When Hf2Ge2SeS (P4mm) is calculated with HSE06, the excess enthalpy over a mechanical mixture of P4/nmm HfGeSe and P4/nmm HfGeS is 12.92 meV/atom.